Calculated properties

Fe3SeTe2 in P4mm by PBE+D3(BJ) -> mean density of states in a window of roughly ±0.4 eV centred on E_F 0.724 states/eV per atom, spin polarisation near the Fermi level 4.93 %, largest local magnetic moment (spin contribution) 2.052 Bohr magnetons
Mg17La2 in P63/mmc, -1% biaxial strain in the (11-20) plane by PBE -> mean density of states in a window of roughly ±0.4 eV centred on E_F 0.461 states/eV per atom, strain energy 1.350 meV/atom, average in-plane stress (tensile positive) -0.883 GPa